| Compound | Symmetry | Method | Magnetization M [Bohr magnetons per atom] |
|---|---|---|---|
| Pt8V2Ta | C2/m, monoclinic | r2SCAN | 0.00 |
| GdAl3B4O12 | C2, monoclinic | r2SCAN | 0.35 |
| Pu2RbBr7 | Cmmm, orthorhombic | r²SCAN+rVV10 | 0.00 |
| MnSrF5 | C2/c, monoclinic | r²SCAN+U | 0.00 |